{"formula": "(2×2)-O/Ru(0001) (0.25 ML, hcp hollow)", "case": "C atom (bonded to H and 2 N; C-N 1.32 to 1.33 Å) of intact adsorbed 1,2,4-triazole, coverage 0.99 × 10¹⁴ cm⁻²", "xc": "r2SCAN ΔSCF on r2SCAN+rVV10 geometries", "remark": "its lab check passed, but had no case like this", "C 1s binding energy (referenced to the Fermi level, calibrated to one measured line) [eV]": 286.12}
{"formula": "monoclinic hafnium dioxide", "sg": "P21/c", "case": "Al_Hf-Si_Hf associate, charge -1, atom: O with 1 Si at 1.66 Å, 1 Al at 1.99 Å and 1 Hf at 2.15 Å, 1.7 Å from the defect", "xc": "r2SCAN ΔSCF", "remark": "such values missed their lab check", "O 1s binding energy shift with respect to the corresponding site in the pristine bulk [eV]": 0.69, "O 1s XPS chemical shift vs. the mean of all oxygen sites in the defect-free crystal [eV]": 0.44, "initial-state contribution to the O 1s core-level shift relative to the same site in the perfect crystal [eV]": 0.16, "screening contribution to the O 1s binding-energy shift with respect to the corresponding site in the pristine crystal [eV]": 0.53}